Formula & System & Functional & Remark & out-of-plane IR intensity per cell [km/mol] \\
\hline
amorphous SiO2 with a surface OH density of 4.1 nm⁻² & band of the Si-O stretch of O bonded to Hf and Si (mixed with the symmetric Hf-O stretch of O bonded to Hf and Si; the higher in wavenumber of 2 such; one mode per cell) at the reacting site after the step O-H* + O-HfBr3* → (O)2HfBr2* + HBr (earlier: HfBr4 binds at O-H and loses Br as HBr), 1.5 nm² cell & DFT (PBEsol) & not checked against measurements; one small patch, and a learned potential made the glass; the product may have lower forms & 370 \\